First-principles data

Formula, Case, Functional, Remark, Fragmentation energy at 0 K [eV]
gas-phase dissociation WCl5(OEt)⁺ → WCl4(OEt) + Cl⁺, -, ωB97M-V//ωB97X-D3(BJ), not checked against measurements; the ion is at best metastable, 5.39
gas-phase fragmentation of the HfCl3Br⁻ anion to HfCl2Br⁻ and atomic chlorine, -, ωB97M-V//ωB97X-D3(BJ), not checked against measurements, 5.10
gas-phase dissociation RuCpMe⁻ → RuCp⁻ + CH3, -, ωB97M-V//ωB97X-D3(BJ), not checked against measurements; a ground state's spin is unsure, 2.79
the gas-phase dissociation CH3CHF2⁺ → CHF2⁺ + CH3, "parent molecule: 1,1-difluoroethane", ωB97M-V//ωB97X-D3(BJ), not checked against measurements, 1.20
gas-phase dissociation Mo(EtCp)(CO)(NO)⁺ → Mo(EtCp)(NO)⁺ + CO, -, ωB97M-V//ωB97X-D3(BJ), not checked against measurements; the double hybrid and the other functionals disagree; spin-contaminated, 1.47
the gas-phase dissociation GeMe2(CF3)⁺ → GeMe2 + CF3⁺, -, ωB97M-V//ωB97X-D3(BJ), not checked against measurements; a structure keeps a stray imaginary mode, 3.83
the gas-phase dissociation Bi(SiH3)3⁻ → Bi(SiH3)2 + SiH3⁻, -, ωB97M-V//ωB97X-D3(BJ), not checked against measurements, 1.24
gas-phase dissociation GeF4(NHMe2)⁻ (in loosely held pieces) → GeF3(NHMe2) + F⁻, -, ωB97M-V//ωB97X-D3(BJ), not checked against measurements, 2.81
gas-phase reaction Sn(SiCl3)Cl3⁻ → SnCl3 + SiCl3⁻, -, ωB97M-V//ωB97X-D3(BJ), not checked against measurements, 1.93
unimolecular decomposition of the free GeH2F2 cation to H + GeHF2⁺, -, ωB97M-V//ωB97X-D3(BJ), not checked against measurements, 0.30
gas-phase dissociation RuCpMe(CO)2⁻ → RuMe(CO)2 + Cp⁻, -, ωB97M-V//ωB97X-D3(BJ), not checked against measurements, 2.47
gas-phase dissociation In(O2CH)3⁺ (rearranged) → In(O2CH)2⁺ + O2CH, -, ωB97M-V//ωB97X-D3(BJ), not checked against measurements, 1.36
gas-phase dissociation Hf(NH2)(NMe2)3⁻ → Hf(NH2)(NMe2)2 + NMe2⁻, -, ωB97M-V//ωB97X-D3(BJ), not checked against measurements; the ion is at best metastable, 2.87
gas-phase dissociation ZrCl3(OMe)⁻ → ZrCl3 + OCH3⁻, -, ωB97M-V//ωB97X-D3(BJ), not checked against measurements, 4.52
gas-phase dissociation PCl2(OSiMe3)⁺ → PCl2 + OSiMe3⁺ (rearranged), -, ωB97M-V//ωB97X-D3(BJ), not checked against measurements, 1.53
the gas-phase dissociation ZrMe(OMe)⁻ → Zr(OMe) + CH3⁻, -, ωB97M-V//ωB97X-D3(BJ), not checked against measurements, 3.39
gas-phase dissociation TiEtCl⁺ → TiEt⁺ (rearranged) + Cl, -, ωB97M-V//ωB97X-D3(BJ), not checked against measurements, 4.12
the gas-phase dissociation MoCl2Br⁺ → MoClBr + Cl⁺, -, ωB97M-V//ωB97X-D3(BJ), not checked against measurements, 7.89
gas-phase dissociation [(CuI)2]⁻ (rearranged) → CuI⁻ + CuI, -, ωB97M-V//ωB97X-D3(BJ), not checked against measurements, 2.30
gas-phase dissociation SnCl3(OtBu)⁻ → SnCl3⁻ + OtBu, -, ωB97M-V//ωB97X-D3(BJ), not checked against measurements, 1.23
unimolecular decomposition of the free AuCl(NH3) cation to Cl + Au(NH3)⁺, -, ωB97M-V//ωB97X-D3(BJ), not checked against measurements, 1.92
gas-phase dissociation AuMe(C2H4)⁺ → Au(C2H4) + CH3⁺, -, ωB97M-V//ωB97X-D3(BJ), not checked against measurements, 4.55
unimolecular decomposition of the free SnCl2(CO) cation to Cl + SnCl(CO)⁺, -, ωB97M-V//ωB97X-D3(BJ), not checked against measurements, 1.33
gas-phase dissociation Ni(EtCp)F⁻ → Ni(EtCp) + F⁻, -, ωB97M-V//ωB97X-D3(BJ), not checked against measurements; the double hybrid and the other functionals disagree, 3.05